Calculated properties

* CaIn2Te4 in I-4, No. 82: r2SCAN+rVV10 electron effective mass 0.45 electron masses
* NaO8P2Pu in C2/m, No. 12: r2SCAN+U magnetisation 0.20 T
* dinickel phosphide (Ni2P) in P-62m, No. 189: r2SCAN mean Bader basin volume (Ni) 9.8 Å³, mean Bader basin volume (P) 13.0 Å³
* Ni2SnTe2 in P63/mmc: r2SCAN+rVV10 colour CIELAB (L*) 76, colour CIELAB (a*) -3, colour CIELAB (b*) -2, colour CIELAB (C*) 4
* CS2Se3Y6 in C2/m, No. 12: HSE06 calculated band gap 0.00 eV
* Ba2CrN4Sr in Pmmn, No. 59: r2SCAN volume 18.4 Å³ per atom
* La5Se4Zn in I4/mmm, No. 139: r2SCAN+rVV10 states at the Fermi level 0.61 per eV per atom
* CoIr7 in Fm-3m, No. 225: r2SCAN interband ε2 (3 eV) 17, interband ε2 (5 eV) 8.4
* HfRb2S2Te in Cmcm, No. 63: r2SCAN + spin-orbit coupling valence spin splitting 0.00 meV, valence spin splitting coefficient α 0.00 eV Å, conduction spin splitting 0.00 meV, conduction spin splitting coefficient α 0.00 eV Å
* InMg4Pt2Si in P-6m2, No. 187: r2SCAN mean Bader charge (Mg) 1.55 e, mean Bader charge (Pt) -2.99 e, mean Bader charge (In) 0.01 e, mean Bader charge (Si) -0.25 e
* LaRhSn2 in Cmcm, No. 63: r2SCAN states at the Fermi level per eV per atom of its element (La 5d) 0.56, states at the Fermi level per eV per atom of its element (La 4f) 0.075, states at the Fermi level per eV per atom of its element (Rh 4d) 0.41, states at the Fermi level per eV per atom of its element (Sn 5s) 0.043, states at the Fermi level per eV per atom of its element (Sn 5p) 0.28
* C22H16N2O2 in P-1, No. 2: r2SCAN+rVV10 distance to the next valence band 0.88 eV